Task: estimate the r2SCAN result for Ta2Nb3As5 (space group C2/m) (at 6 GPa).
Answer: a-axis lattice constant 12.50 Å, lattice constant b 3.393 Å, length of lattice vector c 9.175 Å, crystallographic density Dx 9.381 g/cm³, mean nearest-neighbour (NN) spacing 2.557 Å and minimum first-shell coordination distance d_min of Ta 2.506 Å

Q: What does PBE give for FeCoB2 (space group Pmc21)?
A: The a-axis lattice constant is 3.009 Å, the lattice constant b is 3.954 Å, the length of lattice vector c is 5.315 Å, the crystallographic density Dx is 7.164 g/cm³ and the mean nearest-neighbour (NN) spacing is 1.962 Å.

Task: estimate the PBEsol result for hcp La (space group P63/mmc) (+0.8% biaxial strain in the (0001) plane).
Answer: a-axis lattice constant 3.696 Å, length of lattice vector c 5.900 Å, crystallographic density Dx 6.611 g/cm³, mean nearest-neighbour (NN) spacing 3.641 Å, minimum first-shell coordination distance d_min of La 3.641 Å and d_max from La to its first coordination shell 3.696 Å
When unstrained La (dhcp, P63/mmc) is measured, the density is 6.146 g/cm³ (297 K).

Q: What does PBE give for HfZrTi2O8 (space group Pm) (+2% uniaxial strain along [001])?
A: The a-axis lattice constant is 6.155 Å, the lattice constant b is 3.864 Å, the length of lattice vector c is 9.569 Å, the crystallographic density Dx is 3.602 g/cm³, the mean nearest-neighbour (NN) spacing is 1.900 Å and the minimum first-shell coordination distance d_min of Hf is 1.929 Å.

Task: estimate the r²SCAN+D3(BJ) result for ordered Sn0.5Ge0.5S2 (space group #156).
Answer: a-axis lattice constant 3.535 Å, length of lattice vector c 11.82 Å, crystallographic density Dx 4.148 g/cm³ and mean nearest-neighbour (NN) spacing 2.490 Å

Task: estimate the PBE result for Ni3Cu3Sn2 (space group #6) (at 9 GPa).
Answer: a-axis lattice constant 5.255 Å, lattice constant b 4.248 Å, length of lattice vector c 5.299 Å, crystallographic density Dx 9.686 g/cm³, mean nearest-neighbour (NN) spacing 2.540 Å and minimum first-shell coordination distance d_min of Ni 2.534 Å

Q: What does PBEsol give for Ti2CoNiSi2 (space group Amm2) (+1.5% biaxial strain in the (010) plane)?
A: The a-axis lattice constant is 7.429 Å, the lattice constant b is 10.27 Å, the length of lattice vector c is 6.085 Å, the crystallographic density Dx is 5.782 g/cm³, the mean nearest-neighbour (NN) spacing is 2.396 Å and the minimum first-shell coordination distance d_min of Co is 2.301 Å.

Task: estimate the PBEsol result for NaCuH2O2 (space group #5).
Answer: a-axis lattice constant 6.077 Å, lattice constant b 6.077 Å, length of lattice vector c 2.941 Å, crystallographic density Dx 3.686 g/cm³, mean nearest-neighbour (NN) spacing 1.396 Å and conventional unit cell angle β 90.27 °

Q: What does PBEsol give for CdS (space group P63mc) (at 12 GPa)?
A: The a-axis lattice constant is 3.935 Å, the length of lattice vector c is 12.88 Å, the crystallographic density Dx is 5.559 g/cm³ and the mean nearest-neighbour (NN) spacing is 2.411 Å.
Experiment gives CdS (wurtzite, P63mc) at ambient pressure a density of 4.83 g/cm³.

Task: estimate the PBEsol result for InGaAlN3 (space group Cm) (-0.5% biaxial strain in the (001) plane).
Answer: a-axis lattice constant 12.00 Å, lattice constant b 3.244 Å, length of lattice vector c 7.801 Å, crystallographic density Dx 5.732 g/cm³, mean nearest-neighbour (NN) spacing 1.946 Å and minimum first-shell coordination distance d_min of Ga 1.901 Å

Task: estimate the PBEsol result for Zr6NbN7 (space group #166) (-0.5% biaxial strain in the (0001) plane).
Answer: a-axis lattice constant 3.186 Å, length of lattice vector c 55.03 Å, crystallographic density Dx 7.600 g/cm³, mean nearest-neighbour (NN) spacing 2.253 Å, minimum first-shell coordination distance d_min of Nb 2.219 Å and d_max from Nb to its first coordination shell 2.219 Å

Q: What does PBE give for Mg3Zn4O7 (space group #160) (R3m order with 29% unlike pairs)?
A: The a-axis lattice constant is 3.269 Å, the length of lattice vector c is 55.83 Å, the crystallographic density Dx is 4.303 g/cm³ and the mean nearest-neighbour (NN) spacing is 1.995 Å.

Q: What does PBE give for HfZrSi2 (space group Pmc21)?
A: The a-axis lattice constant is 3.796 Å, the lattice constant b is 5.284 Å, the length of lattice vector c is 6.958 Å, the crystallographic density Dx is 7.754 g/cm³ and the mean nearest-neighbour (NN) spacing is 2.600 Å.

Task: estimate the r2SCAN result for TiWO4 (space group #119).
Answer: a-axis lattice constant 3.901 Å, length of lattice vector c 8.613 Å, crystallographic density Dx 7.492 g/cm³, mean nearest-neighbour (NN) spacing 1.952 Å, minimum first-shell coordination distance d_min of O 1.951 Å and d_max from O to its first coordination shell 2.099 Å

Task: estimate the PBE+D3(BJ) result for AlGa3B4N4P4 (space group P-6m2) (+2% biaxial strain in the (0001) plane).
Answer: a-axis lattice constant 6.505 Å, length of lattice vector c 6.658 Å, crystallographic density Dx 3.127 g/cm³, mean nearest-neighbour (NN) spacing 1.871 Å, minimum first-shell coordination distance d_min of Ga 1.887 Å and d_max from Ga to its first coordination shell 1.892 Å

Task: estimate the PBEsol result for ordered Hf0.5Zr0.5 (space group #187).
Answer: a-axis lattice constant 3.168 Å, length of lattice vector c 5.064 Å, crystallographic density Dx 10.17 g/cm³, mean nearest-neighbour (NN) spacing 3.124 Å, minimum first-shell coordination distance d_min of Zr 3.124 Å and d_max from Zr to its first coordination shell 3.168 Å